Pt3Cd3Pb2 (space group Pmm2) (on the lattice of Pt3Cd3Sn2) was studied in GGA-PBEsol (remark: doubtful), where its density of states N(E) averaged over approximately E_F ± 0.2 eV equals 0.370 states/eV per atom.

PdPtNi2 (space group P4mm) (on the lattice of CoPtNi2) was studied in WC, where its density of states N(E) averaged over approximately E_F ± 0.2 eV equals 1.373 states/eV per atom, its average Fermi velocity equals 2.791 10⁵ m/s, its spin polarisation in the vicinity of the Fermi level equals -53.39 % and its maximum site-projected spin moment equals 0.789 Bohr magnetons.

Within PBE+D3(BJ), ordered AuGa0.5Al1.5 (space group Pmmm) is found to have a density of states N(E) averaged over approximately E_F ± 0.2 eV of 0.366 states/eV per atom.

1T-PtSe2 was studied in r²SCAN+rVV10 (remark: doubtful: it relaxed to a cell whose proportions differ from the given one's by over 8%), where its density of states N(E) averaged over approximately E_F ± 0.2 eV equals 0.112 states/eV per atom.

ReK2F4Cl2 (space group P4/mmm) (at 3 GPa) was studied in vdW-DF-cx (remark: doubtful), where its density of states N(E) averaged over approximately E_F ± 0.2 eV equals 0.428 states/eV per atom.

Within rSCAN, Pb4As (space group I4/mmm) is found to have a density of states N(E) averaged over approximately E_F ± 0.2 eV of 0.444 states/eV per atom.

Within r²SCAN, PdPt2NiSi4 (space group Pm) (at 2 GPa) is found to have a density of states N(E) averaged over approximately E_F ± 0.2 eV of 0.256 states/eV per atom.

Bi2Th (space group P4/nmm) was studied in r²SCAN+SOC (remark: doubtful), where its density of states N(E) averaged over approximately E_F ± 0.2 eV equals 0.407 states/eV per atom.

Within revPBE, ZnIn2Pd (space group Pmm2) is found to have a density of states N(E) averaged over approximately E_F ± 0.2 eV of 0.339 states/eV per atom and an average Fermi velocity of 8.470 10⁵ m/s.

Within GGA-PBE, LiCdSn (space group P63/mmc) (on the lattice of LiAuSn) is found to have a density of states N(E) averaged over approximately E_F ± 0.2 eV of 0.398 states/eV per atom.

Within r²SCAN+rVV10, NbFeMn2O6 (space group R3) (remark: not the ground state) is found to have a density of states N(E) averaged over approximately E_F ± 0.2 eV of 0.341 states/eV per atom, a spin polarisation in the vicinity of the Fermi level of -36.54 % and a maximum site-projected spin moment of 4.234 Bohr magnetons.

Within LDA, simple cubic Sb (remark: doubtful) is found to have a density of states N(E) averaged over approximately E_F ± 0.2 eV of 0.482 states/eV per atom.

AgCu (space group Pm-3m) was studied in PBEsol+SOC, where its density of states N(E) averaged over approximately E_F ± 0.2 eV equals 0.287 states/eV per atom and its average Fermi velocity equals 12.43 10⁵ m/s.

Within r²SCAN, La2RuGaO6 (space group I4/m) is found to have a density of states N(E) averaged over approximately E_F ± 0.2 eV of 0.368 states/eV per atom, a spin polarisation in the vicinity of the Fermi level of -99.99 % and a maximum site-projected spin moment of 0.776 Bohr magnetons.

Ni3FeB2 (space group Fmm2) (uniaxial [010] strain of +3%) was studied in r²SCAN (remark: not the ground state), where its density of states N(E) averaged over approximately E_F ± 0.2 eV equals 0.535 states/eV per atom, its spin polarisation in the vicinity of the Fermi level equals -47.85 % and its maximum site-projected spin moment equals 2.763 Bohr magnetons.

Within rev-vdW-DF2, Ge2SbGaTe5 (space group P3m1) (+1.5% biaxial strain in the (0001) plane, other dimensions held) is found to have a density of states N(E) averaged over approximately E_F ± 0.2 eV of 0.294 states/eV per atom.